formula, symmetry, method, remark, average DOS within approximately ±0.2 eV of the Fermi level [states/eV per atom]
Pb₂BiPS₆, C2/m, GGA-PBEsol, "doubtful: the average over energy may be far from the value at the Fermi level itself, and can even change the other way", 0.261